Computed values

Task: estimate the DFT-r2SCAN result for In3NaP4Sr [P-43m, cubic].
Answer: lattice constant a 6.294 Å

Experimentally, CdO (Fm-3m) has a = 4.698 Å (cubic) and a density of 8.27 g/cm³ (halite, calculated from molar volume).
Q: What does DFT-PBEsol give for monteponite (CdO)?
A: The lattice constant a is 4.690 Å, the density is 8.267 g/cm³, the mean distance to the nearest neighbour is 2.345 Å and the mean distance from O to its 6 nearest neighbours is 2.345 Å.

Q: What does AM05 give for an O4TiV(010) slab [Cmmm, orthorhombic] (9.8-Å-thick slab)?
A: The net magnetic moment is 0.17 μB per atom.

Task: estimate the PBE+D3(BJ) result for rhombohedral Al4C3 [R-3m].
Answer: calculated smallest direct gap 2.024 eV

Q: What does PBE+D3(BJ) give for PtS2Se2Sn [Pm, monoclinic]?
A: The calculated smallest direct gap is 0.582 eV.

When bulk GaN (zincblende, F-43m) is measured, the band gap is 3.3 eV (extrapolated to 0 K).
Task: estimate the PBE0@PBE result for a beta-GaN(110) slab (8.0-Å-thick slab).
Answer: calculated band gap 3.26 eV

As measured, O2Si (amorphous) has an ionisation energy of 9.4 eV.
Q: What does DFT (LDA) give for a (110) slab of stishovite (O2Si) (11.8-Å-thick slab)?
A: The ionization potential is 8.25 eV.

Task: estimate the DFT-PBEsol result for a neutral Si vacancy (site 5 of 5) in ordered WGe0.75Si1.25 [Pm, monoclinic] (24 atoms per supercell, pure elements as reference).
Answer: formation energy 2.46 eV

Task: estimate the DFT-PBE result for Ti2CrWC4 [R-3m].
Answer: formation energy -0.44 eV per atom

Task: estimate the DFT-PBEsol result for Mo3Co2Si3 [Cmcm] (remark: doubtful: it includes the strain energy of another functional's geometry).
Answer: formation energy -0.43 eV per atom

Q: What does DFT-PBEsol give for a neutral Sc vacancy (site 2 of 2) in Sc3Al2N5 [C2/m] (30-atom cell) (remark: doubtful)?
A: The net spin moment of the cell is 0.474 μB and the largest spin moment on one atom is 0.046 μB.

Q: What does PBE+D3(BJ) give for a MgO3Zn2(11-20) slab [P3m1, trigonal] (6.5-Å-thick slab) (remark: doubtful: it includes the strain energy of another functional's geometry)?
A: The surface energy is 1.30 J/m².